Simulation summary

Formula	Symmetry	System	Method	Remark	Highest-frequency Γ mode without LO–TO splitting [cm⁻¹]
Cd4Hg2STe5	P3m1	-2% biaxial strain in the (0001) plane	r2SCAN	without LO-TO splitting	264
L12 titanium trialuminide	Pm-3m, cubic	uniaxially strained by +0.5% along [110]	HSE12s	without LO-TO splitting	357
monoclinic BiSbSe6Y2	Pm, monoclinic	-	PBEsol	without LO-TO splitting	203
B2 MnZn	-	keeping the MnAl lattice	HISS	without LO-TO splitting	215
monoclinic CdSSe2TeZn3	Cm, monoclinic	-	PET-MAD-S 1.6 (machine-learned potential)	without LO-TO splitting	270
monoclinic RbS5Tl	Cm, monoclinic	-	r2SCAN	without LO-TO splitting	495
trigonal Lu2O2Te	P-3m1, trigonal	under biaxial strain of +0.5% in the (10-10) plane	r2SCAN	without LO-TO splitting	476
tetragonal ordered ZnS0.5Se0.5	P-4m2, tetragonal	under 3 GPa pressure	PBEsol	without LO-TO splitting	330
rhombohedral Be3MgS2Se2	R3m, rhombohedral	-	PBEsol	without LO-TO splitting	616
Ba2WO5	Pnma	+3.6% uniaxial strain along [100], other dimensions held	PBEsol	without LO-TO splitting	819
cubic Al2Li	Fm-3m, cubic	-	PBEsol	without LO-TO splitting	475
CuZnAs	P63mc	+2.4% biaxial strain in the (11-20) plane	r2SCAN	without LO-TO splitting	222